compound & space group & system & method & remark & highest phonon wavenumber at q = 0 (without LO–TO splitting) [cm-1] \\
\hline
GeSSe & P3m1 & - & PBE+D3(BJ) & without LO-TO splitting & 351 \\
GaSc4N5 & R-3m & - & PET-OMat-S (machine-learned potential) & without LO-TO splitting & 652 \\
MgS3 & P-421m & - & WC & without LO-TO splitting & 430 \\
LiInO2 & I41/amd & +2% uniaxial strain along [001] & DFT (PBEsol) & without LO-TO splitting & 552 \\